DFT results

At the r2SCAN level, LiNi12B6 (R-3m) shows a total magnetic moment per atom of 0.00 μB per atom.
According to r2SCAN, Na4Si5N8 (C2, #5) has a total magnetic moment per atom of 0.00 μB per atom.
At the r2SCAN+rVV10 level, La4Cu3Sb8 (I-42m, #121) shows a total magnetic moment per atom of 0.00 μB per atom.
At the r2SCAN+rVV10 level, Mn4PdTe4 (I-42m, #121) shows a total magnetic moment per atom of 0.00 μB per atom.
At the PBE level, skutterudite IrAs3 shows a total magnetic moment per atom of 0.00 μB per atom.
According to r2SCAN+rVV10, Ra2Bi4O7I2 (P1, #1) has a total magnetic moment per atom of 0.00 μB per atom.
According to r2SCAN, NaNiO2 (Pmmn, #59) has a total magnetic moment per atom of 0.00 μB per atom.
At the PBE level, HfTaVO6 (P4_2nm, #102) shows a total magnetic moment per atom of 0.22 μB per atom.
At the r2SCAN0 level, fluorite-type MgF2 shows a total magnetic moment per atom of 0.00 μB per atom.
According to r2SCAN, Cu3PS4 (Pmn21) has a total magnetic moment per atom of 0.00 μB per atom.
In the lab, TmAl2 (Fd-3m) shows a saturation moment per atom of 1.57 μB (MgCu2 type (C15), 0 K). At the PBE level, cubic Laves phase TmAl2 (remark: 4f moments left out) shows a total magnetic moment per atom of 0.00 μB per atom.
At the r2SCAN level, LiMnNi2 (Fm-3m, #225) shows a total magnetic moment per atom of 1.14 μB per atom.
According to PBE, Cr3Sb4O6F6 (I23, #197) has a total magnetic moment per atom of 0.59 μB per atom.
At the r2SCAN level, ordered Ta0.5Nb0.5Cr2 (F-43m, #216) shows a total magnetic moment per atom of 0.00 μB per atom.
According to r2SCAN, Li2GaBO4 (I-4) has a total magnetic moment per atom of 0.00 μB per atom.
According to r2SCAN+U, Li3V2O5 (P-1, #2) has a total magnetic moment per atom of 0.00 μB per atom.